{"formula": "Zr2TaNb5O12", "sg": "P1", "xc": "DFT-r2SCAN", "directionally averaged hole effective mass (harmonic mean) [m_0]": 2.646, "frequency of the highest optical mode at Γ in the computed cell [cm^-1]": 776.5, "ΔE_mix vs. R3̄ ZrNb₃O₆ and R3̄ ZrTa₃O₆ [meV/atom]": -2.019}
{"formula": "Ba₂LuVO₆", "sg": "Fm3̄m", "xc": "MGGAC", "calculated lowest direct band-gap energy E_dir [eV]": 2.009}
{"formula": "Pt₂AgGa", "sg": "P4/mmm", "xc": "PET-OMAD-S (machine-learned potential)", "heat of formation [eV per atom]": -0.4}
{"formula": "Nb₁₀MnRe", "sg": "I4/mmm", "xc": "HSE03", "calculated band gap [eV]": 0.0}
{"formula": "ordered Zr₀.₅Ti₀.₂₅Hf₀.₂₅N", "sg": "I4/mmm", "xc": "SevenNet-0 (machine-learned potential)", "remark": "without LO-TO splitting", "maximum zone-center phonon frequency (no LO-TO splitting) [cm^-1]": 457}
{"formula": "Na3LiZn2Ge2Se8", "sg": "P1", "xc": "DFT-r2SCAN", "B_0 [GPa]": 32}
{"formula": "CsTiO₆Br", "sg": "P312", "xc": "QSGW", "calculated lowest direct band-gap energy E_dir [eV]": 4.635}
{"formula": "ordered ZnS₀.₈Se₀.₂", "sg": "I4̄", "xc": "DFT (LDA)", "average electron effective mass [m_0]": 0.15}
{"formula": "Ba₂CoIr₃Cu₂", "sg": "Pm", "xc": "SevenNet-l3i5 (machine-learned potential)", "S-wave velocity of the polycrystalline material [km/s]": 1.754, "Debye temperature Θ_D from the average sound velocity [K]": 209.9}
{"formula": "ordered In₀.₂Ga₀.₈Sb", "sg": "R3m", "case": "(0001) in-plane biaxial strain of +2.4%", "xc": "DFT-r2SCAN", "frequency of the lowest Γ-point optical mode (negative values denote imaginary frequencies) [cm^-1]": 30.82}
{"formula": "sodium thioarsenate", "sg": "Pmn2₁", "case": "with the lattice vectors of Ag₃AsS₄", "xc": "r2SCANh+SOC", "calculated band gap [eV]": 2.9}
{"formula": "MgScNO", "sg": "P4/mmm", "case": "under uniaxial strain of -1.2% in the [001] direction", "xc": "DFT-PBEsol", "average volume per atom [Å³/atom]": 10}
{"formula": "PtCo2", "sg": "Cmcm", "xc": "rev-vdW-DF2", "density of states within about 0.2 eV of the Fermi energy [states/eV per atom]": 1.041, "spin polarization around the Fermi energy [%]": -68.91, "largest local spin magnetic moment μ_spin [μB]": 1.766}
{"formula": "Pb₃SnS₄", "sg": "R3̄m", "case": "pressurized to 4 GPa", "xc": "SCAN", "remark": "doubtful: the gap is so narrow that the bands may be crossed or inverted", "calculated band gap [eV]": 0.1}
{"formula": "ordered Sc₀.₅Ga₀.₅N", "sg": "Cm", "case": "under uniaxial strain of -1% in the [010] direction", "xc": "DFT-HSE06", "remark": "without LO-TO splitting", "maximum zone-center phonon frequency (no LO-TO splitting) [cm^-1]": 714}
{"formula": "Ti₂ZnN MAX phase", "case": "+2.4% strain along [11̄00], no Poisson relaxation", "xc": "DFT (LDA)", "calculated band gap [eV]": 0.0}